Computed values

Compound, System, Theory, Remark, Result
non-crystalline InGaZnO4, one He atom, transition-state theory on rev-vdW-DF2 on r2SCAN+rVV10 geometries, not checked against measurements; a learned potential made the glass; uncertain by an order of magnitude or more; a real film may be far more permeable; in some cells the energy may include a settling of the glass, "log10 of the permeation coefficient in mol/(m·s·Pa) (low-pressure limit, 25 °C, median of 5 cells) -43.6; log10 of the permeation coefficient in mol/(m·s·Pa) (low-pressure limit, 200 °C, median of 5 cells) -32.4; log10 of the permeation coefficient in mol/(m·s·Pa) (low-pressure limit, 400 °C, median of 5 cells) -26.8"
"phosphosilicate glass (P/Si molar ratio 0.125, simulated as Si32P4O74)", "reaction P=O + NH3 → P(NH2)-OH of one molecule with one P=O bond, at one 1.46 Å bond picked as typical, with the attacked P bonded to O at 1.46, O at 1.55, O at 1.57 and O at 1.58 Å, and the double bond's O to 1 P, with the molecule beside it, before it reacts", r2SCAN+rVV10, the glass is a bond-switching model; other bonds change too, Bader charge on the attacked P atom 3.76 e; Bader net atomic charge q(O) of the double-bond oxygen -1.48 e; net Bader charge on the reacting molecule's N -1.31 e; Bader charge on the transferred H atom 0.46 e